{"compound": "densified form of amorphous SiO2", "system": "one Ar atom, diffusion bottleneck of a single cell, in an Si10O10 ring, centered 1.99 Å from the closest atom of the guest-free glass, closest contact d(Ar–O) = 2.53 Å", "method": "rev-vdW-DF2 on r2SCAN+rVV10 geometries", "remark": "not checked against measurements; the glass is a bond-switching model", "activation energy for permeation, from the gas phase to the top of the easiest path through the glass [eV]": 2.49, "activation energy for diffusion, from the most stable site to the top of the easiest path through the glass [eV]": 2.31}
{"compound": "amorphous porous organosilicate (SiCOH) with a 2:3 molar ratio of methyl groups to silicon (Si27C18O45H54 structural model)", "system": "one He atom, single-cell bottleneck, center-to-nearest-atom distance 2.95 Å in the pristine glass, closest approach 2.96 Å between He and H", "method": "r2SCAN on r2SCAN+rVV10 geometries", "remark": "not checked against measurements; the glass is a bond-switching model", "activation energy for permeation, from the gas phase to the top of the easiest path through the glass [eV]": 0.00, "activation energy for diffusion, from the most stable site to the top of the easiest path through the glass [eV]": 0.00}
{"compound": "hydrogenated amorphous silicon carbide (SiC:H) with 42% H (modelled as Si40C44H60)", "system": "one Ne atom, at one cell's bottleneck, in a ring of 12 Si and 12 C atoms, centred 1.52 Å from the nearest atom of the undisturbed glass, closest contact Ne to H 1.95 Å", "method": "PBE0-D3(BJ) on r2SCAN+rVV10 geometries", "remark": "not checked against measurements; the glass is a bond-switching model", "activation energy for permeation, from the gas phase to the top of the easiest path through the glass [eV]": 1.04, "activation energy for diffusion, from the most stable site to the top of the easiest path through the glass [eV]": 0.97}